| Compound | Symmetry | Case | Functional | Remark | ΔE$_{sub}$ [eV] |
|---|---|---|---|---|---|
| Al9 Nb1 Ti1 W1 | Cm | Mo incorporated on the Nb sublattice, 1 out of 5 | PET-OMat-S (machine-learned potential) | - | 0.5 |
| Ga4 Sb2 Se1 Sn1 | I-42m | S incorporated on the Sb sublattice, 1 out of 8 | MACE-MPA-0+D3(BJ) (machine-learned potential) | - | -0.8 |
| alpha-Si3N4 | P31c | Re substituting for Si (site 1 of 2), 1 in 12 | PET-OMat-S (machine-learned potential) | - | 5.8 |
| Cd3Hg2Se5 | Cm | In substituting for Cd (site 2 of 2), 1 in 9 | SCAN+rVV10 | doubtful: it includes the strain energy of another functional's geometry | 0.4 |
| D019 Ti$_3$Sn | - | Ta incorporated on the Sn sublattice, 1 out of 6 | r²SCAN | - | 1.7 |
| Ga1 P1 Pt5 | P4/mmm | Pb incorporated on the Ga sublattice, 1 out of 4 | r²SCAN+SOC | doubtful: it includes the strain energy of another functional's geometry | 1.9 |
| Cu1 Ru1 Ta1 | I4mm | Mn incorporated on the Ru sublattice, 1 out of 9 | r²SCAN | - | 1.2 |
| As1 In4 P2 Sb1 | Pmm2 | Ge incorporated on the P sublattice (site 3 of 3), 1 out of 8 | r²SCAN+D3(BJ)-ATM | - | 1.2 |
| Mo3 S3 Se5 V1 | P3m1 | As incorporated on the Se sublattice (site 4 of 5), 1 out of 15 | HSE06+D3(BJ) | doubtful: it includes the strain energy of another functional's geometry | 1.8 |
| Co1 Y2 Zn1 | Fm-3m | Cu incorporated on the Co sublattice, 1 out of 8 | HSE | - | -1.1 |
| Bi6 Ca1 Sr1 | P4/mmm | Cd incorporated on the Bi sublattice (next to 8 Bi and 4 Sr), 1 out of 24 | r²SCAN | doubtful | 0.1 |
| Ag1 C2 Cs1 | P4$_2$/mmc | As incorporated on the C sublattice, 1 out of 16 | HSE | doubtful: it includes the strain energy of another functional's geometry | 1.8 |
| La1 P1 Rh1 | I4$_1$md | Y incorporated on the La sublattice, 1 out of 10 | r²SCAN+SOC | doubtful: it includes the strain energy of another functional's geometry | 0.1 |
| La3CuSiSe7 | P63 | Bi substituting for Se (site 2 of 3), 1 in 14 | HSE | doubtful: it includes the strain energy of another functional's geometry | 3.6 |
| Ge1 Pt1 Rh1 | F-43m | Co incorporated on the Rh sublattice, 1 out of 8 | HSE | - | 1.8 |
| NaLa2FeO6 | R-3 | Mn substituting for Fe, 1 in 4 | GGA-PBEsol | - | -0.7 |
| Al3 Ga1 Rh4 | P4/mmm | Au incorporated on the Rh sublattice, 1 out of 16 | rMS-RPBEl | doubtful: it includes the strain energy of another functional's geometry | 2.1 |
| Mg2Sc2Au3Zn | P-4m2 | In substituting for Mg, 1 in 8 | HSE | doubtful: it includes the strain energy of another functional's geometry | 0.1 |
| tellurantimony (diantimony tritelluride) | - | B incorporated on the Sb sublattice, 1 out of 14 | PET-OMAD-S+D3(BJ) (machine-learned potential) | - | 2.4 |
| Ag1 La1 Mg2 | F-43m | Sr incorporated on the La sublattice, 1 out of 8 | GGA-PBEsol | - | 0.7 |
| Nb14VPt | P4/mmm | Ti substituting for Nb (site 1 of 5), 1 in 28 | MS-PBEl | doubtful: it includes the strain energy of another functional's geometry | 0.1 |
| PtNi3 | P63/mmc | Li substituting for Ni, 1 in 18 | HSE | doubtful: it includes the strain energy of another functional's geometry | -0.3 |
| In3 Sc12 Zr1 | P4/mmm | Sn incorporated on the In sublattice (site 2 of 2), 1 out of 6 | GGA-PBEsol | - | -0.7 |
| Al2 As3 In1 | Pmn2$_1$ | Pb incorporated on the In sublattice, 1 out of 4 | HSE | doubtful | 1.6 |
| In2Ga5P2As5 | P1 | Ge substituting for In (next to 4 As), 1 in 4 | r²SCAN+D3(BJ)-ATM | doubtful | 1.4 |
| K2NiF4-type calcium orthosilicate | - | Ir incorporated on the Ca sublattice, 1 out of 10 | GGA-PBEsol | - | 9.1 |
| Ga2 Ge1 O5 | Pnnm | Fe incorporated on the Ge sublattice, 1 out of 4 | HSE | doubtful: it includes the strain energy of another functional's geometry | 2.8 |
| S3 Se1 Zn4 | Cm | I incorporated on the S sublattice (site 1 of 6), 1 out of 12 | HSE | doubtful: it includes the strain energy of another functional's geometry | 2.8 |
| R-diniobium pentoxide | C2/m | Se incorporated on the O sublattice (next to 3 Nb), 1 out of 30 | MACE-MPA-0 (machine-learned potential) | - | 4.9 |
| stannite-type copper zinc tin sulphide | - | Be incorporated on the Zn sublattice, 1 out of 4 | r²SCAN+D3(BJ) | - | -0.2 |
| HP2-silicon(IV) sulfide | - | Li incorporated on the Si sublattice (site 2 of 3), 1 out of 12 | HSE | doubtful: it includes the strain energy of another functional's geometry | 1.8 |
| FePt3 | P4/mmm | Ni substituting for Fe, 1 in 8 | HSE | - | 0.8 |